r2SCAN meta-GGA predicts that the asymmetric 43.2° grain boundary (5 -8 4)/(-10 -2 1) (Σ35) in bcc W has a largest-hole radius (distance to nearest atomic nucleus) of 2.21 Å.
r2SCAN meta-GGA predicts that the Σ9 [1-10] (111)/(-1-15) ATGB in fcc Al has a largest interstitial site radius, taken to the nearest atomic centre rather than the atom's surface of 2.13 Å.
r2SCAN meta-GGA predicts that the asymmetric 10.9° tilt grain boundary about [0001], (1 -2 1 0)/(1 -3 2 0) in hcp Ru (remark: a lower structure may exist) has a largest-hole radius (distance to nearest atomic nucleus) of 1.99 Å.
r2SCAN meta-GGA gives the asymmetric 64° grain boundary (-2 1 -15)/(6 -3 5) in D022 Al3Ti a largest-hole radius (distance to nearest atomic nucleus) of 2.26 Å.
r2SCAN meta-GGA predicts that the antiphase boundary on (0 0 1) with displacement vector 1/2[1 0 0] in fluorite AuAl2 has a largest-hole radius (distance to nearest atomic nucleus) of 2.61 Å.
r2SCAN meta-GGA predicts that fcc iridium bicrystal with a Σ3 [1-10] asymmetric tilt boundary joining (331) and (5 5 11) planes has a largest interstitial site radius, taken to the nearest atomic centre rather than the atom's surface of 2.08 Å.
r2SCAN meta-GGA predicts that the Σ13 (510)[001] symmetric tilt grain boundary in fcc Au has a largest interstitial site radius, taken to the nearest atomic centre rather than the atom's surface of 2.31 Å.
r2SCAN meta-GGA predicts that the (-201) twin plane in monoclinic HfO2 has a largest interstitial site radius, taken to the nearest atomic centre rather than the atom's surface of 2.25 Å.
r2SCAN meta-GGA gives the (11-23) twin boundary in WC-type TaN a largest interstitial site radius, taken to the nearest atomic centre rather than the atom's surface of 2.34 Å.
r2SCAN meta-GGA predicts that the superlattice intrinsic stacking fault on (1 1 1) with displacement vector 1/3[-1 -1 2] in L12 Al3Sc has a largest-hole radius (distance to nearest atomic nucleus) of 2.04 Å.
r2SCAN meta-GGA predicts that the Σ3 (112)[1-10] symmetric tilt grain boundary in fcc Rh has a largest interstitial site radius, taken to the nearest atomic centre rather than the atom's surface of 2.03 Å.
r2SCAN meta-GGA predicts that the Σ19 (532)[-111] STGB in fcc Ag has a largest interstitial site radius, taken to the nearest atomic centre rather than the atom's surface of 2.33 Å.
r2SCAN meta-GGA predicts that the Σ77 (8-23)[11-2] symmetric tilt grain boundary in CsCl-type RuAl has a largest interstitial site radius, taken to the nearest atomic centre rather than the atom's surface of 2.24 Å.
r2SCAN meta-GGA gives the Σ43 (335)[1-10] symmetric tilt grain boundary in rock-salt TiN a largest interstitial site radius, taken to the nearest atomic centre rather than the atom's surface of 1.96 Å.
r2SCAN meta-GGA gives the Σ5 (001) twist grain boundary in diamond-cubic Ge a largest interstitial site radius, taken to the nearest atomic centre rather than the atom's surface of 3.23 Å.
r2SCAN meta-GGA predicts that the (313) twin boundary of C54-type TiSi2 (lattice parameters labelled so that a < b < c) has a largest interstitial site radius, taken to the nearest atomic centre rather than the atom's surface of 2.30 Å.
r2SCAN meta-GGA gives the Σ3 (55-4)/(-1-18) ATGB with a [1-10] tilt axis in bcc-Mo a largest interstitial site radius, taken to the nearest atomic centre rather than the atom's surface of 2.09 Å.
r2SCAN meta-GGA predicts that the Σ3 (110) twist grain boundary in fcc Cu (remark: a lower structure may exist) has a largest interstitial site radius, taken to the nearest atomic centre rather than the atom's surface of 1.78 Å.
r2SCAN meta-GGA gives the asymmetric 27.8° grain boundary (2 -8 7)/(-10 4 1) (Σ13) in fluorite PtAl2 (remark: may depend on the cell's size) a largest-hole radius (distance to nearest atomic nucleus) of 2.61 Å.
r2SCAN meta-GGA gives the (-121) twin plane in monoclinic ZrO2 (remark: a lower structure may exist) a largest interstitial site radius, taken to the nearest atomic centre rather than the atom's surface of 2.27 Å.
r2SCAN meta-GGA gives the asymmetric 26.5° grain boundary (7 -12 4)/(-13 -6 2) (Σ19) in fluorite CoSi2 a largest-hole radius (distance to nearest atomic nucleus) of 2.35 Å.
r2SCAN meta-GGA gives the Nb (bcc) Sigma 13 (320)[001] STGB a largest interstitial site radius, taken to the nearest atomic centre rather than the atom's surface of 2.08 Å.
r2SCAN meta-GGA gives the (22-41)[1-100] symmetric tilt grain boundary in AlB2-type TiB2 a largest interstitial site radius, taken to the nearest atomic centre rather than the atom's surface of 1.92 Å.
r2SCAN meta-GGA gives the Σ99 (771)[1-10] symmetric tilt grain boundary in diamond-cubic C (remark: a lower structure may exist) a largest interstitial site radius, taken to the nearest atomic centre rather than the atom's surface of 1.81 Å.
r2SCAN meta-GGA gives the (11-21)[1-100] symmetric tilt grain boundary in hcp Re a largest interstitial site radius, taken to the nearest atomic centre rather than the atom's surface of 1.94 Å.
r2SCAN meta-GGA predicts that the Σ17 (530)[001] symmetric tilt grain boundary in C11b MoSi2 has a largest interstitial site radius, taken to the nearest atomic centre rather than the atom's surface of 2.14 Å.
r2SCAN meta-GGA predicts that the 77° asymmetrical (1 0 0)/(3 -2 6) grain boundary of NiSi (MnP structure) has a largest-hole radius (distance to nearest atomic nucleus) of 2.16 Å.
r2SCAN meta-GGA gives the (2 1 0) antiphase boundary with Os excess and displacement vector 1/2[1 -1 1] in CsCl-structured OsAl a largest-hole radius (distance to nearest atomic nucleus) of 1.75 Å.
r2SCAN meta-GGA predicts that the asymmetric 35.4° grain boundary (1 -4 1)/(-11 -4 5) (Σ27) in CsCl-type ScAl (remark: a lower structure may exist; may depend on the cell's size) has a largest-hole radius (distance to nearest atomic nucleus) of 2.30 Å.
r2SCAN meta-GGA predicts that the a fault with a vector of about [0.6 -0.7 0.5], which began as the Ir-rich antiphase boundary on (2 1 0) with displacement vector 1/2[1 -1 1] in CsCl-type IrAl (remark: it slid to another displacement vector as it relaxed) has a largest-hole radius (distance to nearest atomic nucleus) of 1.89 Å.
r2SCAN meta-GGA gives a Σ33 symmetric tilt boundary with boundary plane (714) and tilt axis [11-2] in CsCl-structured RhAl a largest interstitial site radius, taken to the nearest atomic centre rather than the atom's surface of 2.21 Å.
r2SCAN meta-GGA predicts that the asymmetric 37° grain boundary (-4 -3 5)/(-1 0 1) in θ-CuAl2 (remark: a lower structure may exist) has a largest-hole radius (distance to nearest atomic nucleus) of 2.18 Å.